tetragonal Au2CoSn in P4/mmm, #123 was studied in HSEsol (remark: doubtful: the run may have ended in a false, metastable or unconverged electronic or spin state), where its DOS within ~0.2 eV of EF equals 0.405 states/eV per atom, its spin polarization ratio near the Fermi energy equals -48.24 % and its max. atomic spin moment ms equals 2.300 μ_B.